{"compound": "Sc solute at the Σ7(21-30)[0001] STGB in hcp Ru", "system": "Γ = 1/0.61 atoms/nm²", "method": "r2SCAN", "remark": "this method missed its lab check", "E_seg at the most favorable segregation site, relative to a substitutional site in bulk Ru (negative if bound) [eV]": -2.06}